Simulation summary

N in an interstitial site of the (103) symmetric tilt grain boundary about [010] in C11b MoSi2 (areal solute density 1/0.99 nm⁻²) was studied in RPBE (remark: not checked against measurements), where its lowest segregation energy relative to an interstitial site in bulk MoSi2 (negative = favored) equals -1.06 eV.
Within HSE06-D3(BJ)//r2SCAN+rVV10, the etch step (*Ge)GeCl3 + *Ge-Cl → *Ge-*Ge + GeCl4(g), where the two that stay were already bonded before the step (GeCl4 leaving, with a neighbour's Cl; once the site has reacted with 2 HCl) on Ge(100)-(2×1):Cl with one Cl on each dimer atom (surface unit cell of 1.28 nm²) (remark: r2SCAN+rVV10 missed its lab check on barriers; includes the strain of a crowded layer) is found to have an activation energy barrier of 1.44 eV and an energy barrier of the back reaction from the adsorbed products of 0.57 eV.
Within PBE0-D3(BJ)//ωB97X-D3(BJ), gaseous IrBr (name: iridium monobromide) (remark: the singlet is spin-contaminated, so the true gap is probably about twice this) is found to have a singlet–triplet splitting ΔE_ST (singlet minus triplet, no ZPE) of 0.33 eV.
the midpoint geometry between the AbA-BcB and AbA-CaC stacking orders of R-type bilayer WSe2 (layers pressed together at 8 GPa, registry given from bottom to top, anions as capital letters) was studied in LDA (remark: not checked against measurements), where its generalised stacking-fault enthalpy measured from the AbA BcB registry equals 72.22 meV per unit cell and its interlayer separation measured between the facing planes of atoms equals 2.711 Å.